DFT results

Q: What does DFT-PBEsol give for Rh3Co4Ni in Pmm2?
A: The DOS within ~0.2 eV of EF is 1.194 states/eV per atom, the electron spin polarization in an energy window around EF is -16.55 % and the maximum atom-resolved spin moment is 1.754 μB.

Task: estimate the BLYP result for CaAu4In2Sn in No. 166.
Answer: DOS within ~0.2 eV of EF 0.351 states/eV per atom